DFT results

Within DFT (r2SCAN), Al diffusing interstitially in ZnSe (zinc(II) selenide) (1+ charge state) (remark: this method missed its lab check) is found to have an activation energy for 3D migration of 1.01 eV.

Within DFT (r2SCAN), a random alloy of V0.5Ta0.5B2 in P6/mmm is found to have a mixing enthalpy ΔH$_{mix}$ of 13.0 meV per atom, an alloy interaction parameter of 0.156 eV per shared site, a mass density of 8.95 g/cm3 and a V/V$_{Vegard}$ − 1 of 1.0 %.

As on Se's site in In2Se3 in Imm2 (site 4d at 0 0.35 0.21, in the growth that favours it most) was studied in r2SCAN+rVV10 with HSE06 band edges, where its defect formation energy E^f for a mid-gap Fermi level equals 0.66 eV.

Sb on Al's site in Al8SbAs7 in F-43m (site 16e at 0.62 0.62 0.62) was studied in r2SCAN with HSE06 band edges (remark: further charges may be stable), where its zero-phonon line for hole capture in charge state 0 equals 1.02 eV, its Franck-Condon shift d$_{FC}$ for capture of a hole by a center of charge 0 equals 0.23 eV, its average phonon energy ⟨ħω⟩ for hole trapping at a defect of charge 0 equals 27 meV, its lower limit of the Huang-Rhys parameter for hole capture at q = 0 equals 8.4, its classical NMP hole-capture barrier (initial charge state 0) equals 0.68 eV and its free-to-bound emission peak (radiative hole capture, initial q = 0) equals 0.79 eV.

Within r2SCAN with HSE06 band edges, X2-lutetium orthosilicate in C2/c is found to have an n-type pinning energy below the conduction band minimum of 0.47 eV.

Within DFT (r2SCAN), the complex formed by C incorporated on the N sublattice and Al incorporated on the Ga sublattice in GaN (gallium(III) nitride) is found to have a lowest energy found at a separation of 3.23 Å relative to the nearest-neighbor pair (charge state -1) of -0.25 eV, a lowest energy found at a separation of 3.73 Å relative to the nearest-neighbor pair (charge state -1) of -0.27 eV, a lowest energy found at a separation of 3.74 Å relative to the nearest-neighbor pair (charge state -1) of -0.27 eV and a lowest energy found at a separation of 4.54 Å relative to the nearest-neighbor pair (charge state -1) of -0.29 eV.

Within r2SCAN with HSE06 band edges, Cl on O's site in Cd2P6O17 in P21/c (site 4e at 0.45 0.64 0.58) (remark: By its imaginary polar vibration the perfect crystal would distort at 0 K, and these numbers are for the undistorted form) is found to have a (-1/+1) transition level above the valence band of 3.84 eV and a (-1/+1) transition level below the conduction band of 2.61 eV.

Within r2SCAN+rVV10, Hg$_{2}$ZnTe$_{3}$ (010) in Cc (top layer HgZnTe, then Te, from the bulk band edges) is found to have an ionization energy of 5.2 eV.